Calculated properties

Within MACE-MPA-0 (machine-learned potential), β-FeB (Pnma) (+1.2% biaxial strain in the (100) plane) is found to have an E_strained − E_unstrained of 3.403 meV/atom and a direction-averaged in-plane stress σ_ip (positive for tension) of 5.714 GPa.
Within SCAN, ordered BaZr0.5Ti0.5O3 (Fm-3m) (+1.5% biaxial strain in (001), no Poisson relaxation) is found to have an E_strained − E_unstrained of 7.396 meV/atom and a direction-averaged in-plane stress σ_ip (positive for tension) of 5.827 GPa.